Calculated properties

Within DD-PBE0, NaLiAu2Pb2Te4 (P2) is found to have a calculated band gap of 1.2 eV.
triclinic magnesium pyrovanadate was studied in HSE06, where its calculated band gap equals 4.3 eV.
Ba2AuAs (R3m, no. 160) was studied in HSE06, where its calculated band gap equals 1.1 eV.
CaRu2S6 (P-31m, no. 162) was studied in r²SCAN (remark: doubtful: so small a gap may close between the k-points), where its calculated band gap equals 0.1 eV.
Within optB88-vdW, RuCuP (F-43m, no. 216) is found to have a calculated band gap of 0.0 eV.
Within PBEsol+SOC, PtPdAgGa (P4mm, no. 99) is found to have a calculated band gap of 0.0 eV.
HgZnTe2 (P-4m2, no. 115) (-3% biaxial strain in the (001) plane) was studied in SOGGA11-X, where its calculated band gap equals 2.5 eV.
SrAl2GaGe (Imm2, no. 44) was studied in HISS, where its calculated band gap equals 0.0 eV.